Simulation summary

[optB86b-vdW] purple plague (AuAl2) (space group Fm-3m): lowest optical phonon at the zone centre (negative if imaginary) = 224.6 cm⁻¹
[r²SCAN+D4] SrZnO2 (space group No. 166), -1% (10-10) biaxial strain: lowest optical phonon at the zone centre (negative if imaginary) = 118.1 cm⁻¹, mean electronic relative permittivity = 3.209, long-wavelength refractive index (mean over directions) = 1.792
[PBEsol] MgLaCu2 (space group Fm-3m), +1.2% biaxial strain in the (111) plane: lowest optical phonon at the zone centre (negative if imaginary) = 57.58 cm⁻¹
[PBEsol] BaSi2 (space group No. 191), [11-20] axis strained uniaxially by +0.5%: lowest optical phonon at the zone centre (negative if imaginary) = -78.95 cm⁻¹
[PBEsol] tetragonal SrC2 (space group I4/mmm), +1.2% biaxial strain in the (110) plane: lowest optical phonon at the zone centre (negative if imaginary) = 183.0 cm⁻¹
[r2SCAN] Cd3PBr2Cl (space group No. 6): lowest optical phonon at the zone centre (negative if imaginary) = 24.54 cm⁻¹, mean electronic relative permittivity = 4.198, long-wavelength refractive index (mean over directions) = 2.049
[PET-OMAD-S (machine-learned potential)] pyrite-type PdSe2, external pressure of 4 GPa: lowest optical phonon at the zone centre (negative if imaginary) = 51.20 cm⁻¹
[PET-OMat-S (machine-learned potential)] ordered ZnSe0.25S0.5Te0.25 (space group No. 8): lowest optical phonon at the zone centre (negative if imaginary) = 44.45 cm⁻¹
[PET-MAD-S 1.6 (machine-learned potential)] ordered Cs1.5Rb0.5AuP (space group No. 6): lowest optical phonon at the zone centre (negative if imaginary) = 35.02 cm⁻¹
[MACE-MPA-0 (machine-learned potential)] Ga2AlN2Sb (space group No. 156): lowest optical phonon at the zone centre (negative if imaginary) = 40.87 cm⁻¹
[PBEsol] ordered Hf0.5Zr0.5O2 (space group No. 115): lowest optical phonon at the zone centre (negative if imaginary) = 98.34 cm⁻¹, lattice thermal conductivity along the c axis at 300 K = 3.368 W/(m K)
[r2SCAN] ZnPd2In (space group No. 225): lowest optical phonon at the zone centre (negative if imaginary) = 113.5 cm⁻¹
[PBEsol] CsLuInF7 (space group No. 38): lowest optical phonon at the zone centre (negative if imaginary) = 52.15 cm⁻¹, mean electronic relative permittivity = 2.448, long-wavelength refractive index (mean over directions) = 1.565
[SOGGA11] Tl3TaS4 (space group No. 217): lowest optical phonon at the zone centre (negative if imaginary) = -70.25 cm⁻¹
[r2SCAN] CdZn5S4Te2 (space group P3m1): lowest optical phonon at the zone centre (negative if imaginary) = 30.10 cm⁻¹
[PBEsol] CdZrAg (space group No. 194): lowest optical phonon at the zone centre (negative if imaginary) = 48.51 cm⁻¹, resistivity from phonons at 300 K (in the basal plane) = 89.11 μΩ cm, resistivity from phonons at 300 K (along c) = 12.64 μΩ cm, electron-phonon coupling constant λ = 0.431, electrons' mean free path at 300 K = 5.513 nm
[HSE06] Ca3Hf2O7 (space group No. 139): lowest optical phonon at the zone centre (negative if imaginary) = -144.4 cm⁻¹
[PET-OMat-S (machine-learned potential)] In3AlSbAs3 (space group R3m): lowest optical phonon at the zone centre (negative if imaginary) = 34.95 cm⁻¹
[r2SCAN] Pb4CGe3 (space group P-4m2): lowest optical phonon at the zone centre (negative if imaginary) = 27.67 cm⁻¹
[HISS] Cs2PtCl2Br2 (space group No. 25), -1% (001) biaxial strain: lowest optical phonon at the zone centre (negative if imaginary) = 49.27 cm⁻¹
[HSE06] LaNi2Mg (space group R-3m): lowest optical phonon at the zone centre (negative if imaginary) = 88.01 cm⁻¹
[PBEsol] BeZn4SeTe4 (space group No. 160): lowest optical phonon at the zone centre (negative if imaginary) = 31.70 cm⁻¹
[r2SCAN] MnCoNiMg (space group F-43m): lowest optical phonon at the zone centre (negative if imaginary) = 185.7 cm⁻¹
[optB88-vdW] Mg2NiCu3 (space group No. 166): lowest optical phonon at the zone centre (negative if imaginary) = 99.08 cm⁻¹